Computed values

N2H4 adsorbed on bare W(110), coverage 0.88 per nm², intact by vdW-DF2 -> shortest bond from adsorbate N to surface W 2.37 Å